wurtzite-derived Zn₂PN₃, -1% axial strain in the [100] direction; r2SCAN; static dielectric constant 10.3
rhombohedral Be₃HgS₃Se (R3m, #160), +2% axial strain in the [112̄0] direction; r2SCAN; static dielectric constant 10.5
cubic RhNbGe (F4̄3m, #216), +1.5% axial strain in the [110] direction; PBEsol (remark: doubtful); static dielectric constant 31.5
SbAsN6 (R3); PBEsol (remark: doubtful); static dielectric constant 15.9
rhombohedral InLi₂RbCl₆ (R3̄, #148); r2SCAN; static dielectric constant 6.5
monoclinic Al₂Au₂SSe₃ (C2, #5); PBEsol; static dielectric constant 12.5
BeZnSe2 (R3m); r2SCAN; static dielectric constant 8.6
cubic magnesium hexafluorostannate (Fm3̄m, #225); PBEsol; static dielectric constant 4.8
cubic ordered Sr₀.₂₅Ca₀.₇₅O (Pm3̄m, #221); PBEsol; static dielectric constant 20.7
tetragonal ordered Rb₀.₅Li₀.₅Cl (P4/nmm, #129); r2SCAN; static dielectric constant 6.8
monoclinic AgCu₂RbTeSe (Cm, #8); PBEsol; static dielectric constant 8.2
rock-salt strontium oxide (Fm3̄m, #225), -1.6% axial strain in the [111] direction; PBEsol; static dielectric constant 18.7 [experiment: unstrained SrO (rocksalt, Fm-3m): static permittivity = 13.1]
Mg3CdTeS3 (R3m), +1% uniaxial strain along [11-20], other dimensions held; r2SCAN; static dielectric constant 7.5
tetragonal Zn₂CaSrCl₈ (I4̄, #82), +1.8% [001]/[110] shear strain; r2SCAN; static dielectric constant 8.8
tetragonal AlPt₂Ti₂Sb (I4̄2d, #122); PBEsol (remark: doubtful); static dielectric constant 25.6
orthorhombic SnIr₃Ti₃Li₃Si₂ (Imm2, #44); r2SCAN; static dielectric constant 29.6